Calculated properties

Crystal; Space group; Case; Theory; Volume [Å³ per atom]
InAlWO6; P-31c; +2% biaxial strain in the (0001) plane; r2SCAN+D3(BJ)-ATM; 11.1
scandium orthotantalate; No. 109; -; r2SCAN+D3(BJ); 11.8
PtRbH2; No. 63; -; PET-MAD-S 1.6 (machine-learned potential); 20.5
Ag4ScZr3; No. 107; -; SOGGA11; 20.8
Be2SSe; P-4m2; -; hybrid DFT (HSE06); 15.6
baria; No. 176; -; DFT (r2SCAN); 31.9
Ta5V; P4/mmm; -; hybrid DFT (HSE06); 17.4
Al6AuAg3Sr2; No. 187; -; MS-PBEl; 20.3